Calculated properties

Calculations on shandite-type Sn2Ni3S2 ((10-10) plane strained biaxially by +1%, remaining dimensions unchanged) with PET-OMat-S (machine-learned potential) yield an E_strain of 1.757 meV atom⁻¹ and a direction-averaged in-plane stress σ_ip (positive for tension) of 1.619 GPa.